Calculated properties

* LuOH in #166: MACE-MPA-0 (machine-learned potential) isotropic shear modulus μ (Hill approximation) 65.33 GPa, Young's modulus (Voigt–Reuss–Hill average) 164.4 GPa, C11 224.1 GPa, C12 98.75 GPa, C13 52.28 GPa, C33 181.6 GPa
* Li2InGaSe4 in #82, uniaxial strain ∥ [001]: +3%: PBEsol total energy per atom referenced to zero strain 1.700 meV atom⁻¹, uniaxial stress (tension positive) 0.785 GPa
* Ta4Cr3 in P6/mmm: BEEF-vdW electronic density of states near the Fermi level (within about 0.2 eV) 0.805 states/eV per atom, isotropic shear modulus μ (Hill approximation) 81.54 GPa, Young's modulus (Voigt–Reuss–Hill average) 217.7 GPa, C11 344.5 GPa, C12 191.2 GPa, C13 134.4 GPa
* CsAuO2 in #63: r2SCAN+D3(BJ)-ATM static ε_r 6.2